Crystal; System; Method; Remark; Base-10 logarithm of the uptake rate on Co(0001) relative to SiO2 at 250 °C
clean Co(0001) vs. amorphous SiO2 with 4.1 OH/nm²; "initial uptake of MoCl5 after the inhibitor 3-hexyne (100 Pa; a full layer wherever it stays), precursor gas at 10 Pa"; transition-state theory on r2SCAN+rVV10 (no better than guessing on published processes); "this method missed its lab check on sticking probabilities; first steps on ideal surfaces, not a film's selectivity; one patch of a glass that a learned potential made; the slab has a lower form; this approach missed its lab check on selectivity; uptake on Co(0001) is rough; uptake on SiO2 may be too low"; 0.6